Computed values

pristine (-111) facet of m-HfO2, F atom (bonded to Xe, and to Hf of the surface) of intact adsorbed XeF2, coverage 0.76 × 10¹⁴ cm⁻²
functional: r²SCAN ΔSCF on r²SCAN+rVV10 geometries
remark: not checked against measurements; at best metastable, as a reacted form is lower
F 1s binding-energy shift excluding final-state relaxation, relative to F bound to Xe in gaseous XeF2: 1.38 eV